According to HSE06 hybrid DFT, RbLi2NbS4 [I-42m] has a calculated band gap of 3.07 eV. At the HSE06 hybrid DFT level, Ca$_{5}$P$_{3}$ [#193] shows a calculated band gap of 0.00 eV. At the HSE06 hybrid DFT level, KCuBr$_{2}$F [#11] shows a calculated band gap of 2.18 eV. According to HSE06 hybrid DFT, Sc$_{3}$AsTe$_{3}$ [#176] has a calculated band gap of 0.00 eV.